Computed values

amorphous In-Ga oxide (In:Ga = 3:1), O vacancy holding one H (charge -1; with two electrons trapped on metals); r2SCAN (remark: not checked against measurements; a learned potential made the glass; with the core hole its sign may differ; most sites may ionize in a larger cell; some sites aren't minima in HSE06; some sites include a lasting rearrangement of the glass; most sites are probably less stable than at charge +1); spread (1σ) of the initial-state O 1s BE shift among 18 sites, each the average over O atoms within 4 Å of the defect, relative to the same atoms in the defect-free structure: 0.12 eV